{"compound": "CdCs₂GeTe₄", "space_group": "I4̄2m", "method": "r2SCAN+rVV10", "E_f [eV/atom]": -0.8}
{"compound": "Ca₃O₄Y", "space_group": "R3̄m", "method": "r2SCAN", "polarization-dependent reflectance difference (633 nm) [points]": 2, "mean imaginary relative permittivity ε″ due to interband transitions in the 800–2500 nm range": 4.2, "spectrally averaged (700–1350 nm) volume-normalised absorption of a small nanosphere in water [μm² per μm³]": 34.9, "spectrally averaged (400–700 nm) volume-normalised absorption of a small nanosphere in water [μm² per μm³]": 18.0}